{"compound": "LuS2", "space_group": "C2/m", "method": "PBEsol", "remark": "without LO-TO splitting", "highest optical phonon frequency at Γ [cm⁻¹]": 509}
{"compound": "K2ThGeSeS3", "space_group": "Pm", "method": "PBEsol", "remark": "without LO-TO splitting", "highest optical phonon frequency at Γ [cm⁻¹]": 285}
{"compound": "SnSiO4", "space_group": "I-4", "system": "+1.5% biaxial strain parallel to (001)", "method": "r²SCAN", "remark": "without LO-TO splitting", "highest optical phonon frequency at Γ [cm⁻¹]": 975}
{"compound": "InGa6As5Sb2", "space_group": "Imm2", "method": "PBEsol", "remark": "without LO-TO splitting", "highest optical phonon frequency at Γ [cm⁻¹]": 259}
{"compound": "BiNO2F6", "space_group": "Cmmm", "method": "rVV10", "remark": "without LO-TO splitting", "highest optical phonon frequency at Γ [cm⁻¹]": 2317}
{"compound": "BaYCuSe3", "space_group": "Cmcm", "system": "biaxially strained by -3% in the (001) plane, cell otherwise fixed", "method": "r²SCAN", "remark": "without LO-TO splitting", "highest optical phonon frequency at Γ [cm⁻¹]": 216}
{"compound": "MoNi", "space_group": "P4/nmm", "system": "fixed TaNi cell", "method": "HISS", "remark": "without LO-TO splitting", "highest optical phonon frequency at Γ [cm⁻¹]": 179}
{"compound": "CaRuPtSi2", "space_group": "I-4m2", "method": "HSE06", "remark": "without LO-TO splitting", "highest optical phonon frequency at Γ [cm⁻¹]": 435}
{"compound": "PtNi4", "space_group": "I4/m", "system": "-1.5% axial strain in the [110] direction", "method": "SevenNet-0 (machine-learned potential)", "remark": "without LO-TO splitting", "highest optical phonon frequency at Γ [cm⁻¹]": 237}
{"compound": "ThCr2Si2-type BaRh2As2", "method": "PBEsol", "remark": "without LO-TO splitting", "highest optical phonon frequency at Γ [cm⁻¹]": 254}
{"compound": "TiPdCuGa", "space_group": "F-43m", "method": "r²SCAN", "remark": "without LO-TO splitting", "highest optical phonon frequency at Γ [cm⁻¹]": 230}
{"compound": "NaCl2", "space_group": "C2/m", "method": "HSE06", "remark": "doubtful: it relaxed to a cell whose proportions differ from the given one's by over 8%; without LO-TO splitting", "highest optical phonon frequency at Γ [cm⁻¹]": 518}